DFT results

At the TASK level, near-interfacial O_i defect in an a-Al2O3/a-In3GaZn2O8 stack (site 2.8 Å into a-In3GaZn2O8 as measured from interface 1, bonding partners 1 In + 1 O + 1 Zn and 1 Al + 2 In + 1 Zn in charge states +2 and -2, respectively) (remark: one site in one model; shallow levels aren't counted; its depth differs with its charge) shows a stable charge with the Fermi level at the VBM of amorphous In3GaZn2O8 of 1 e and a stable charge with the Fermi level at the CBM of amorphous In3GaZn2O8 of -2 e.